Computed values

FeI2 (ferrous iodide), gallium on the iron site in a sheet, under +0.5% of biaxial strain in its plane, 14.3% Ga | PW91 (remark: not the ground state) | spin polarisation near the Fermi level -86.86 % | net spin moment of the cell 23.1 μB | largest spin moment on one atom 3.246 μB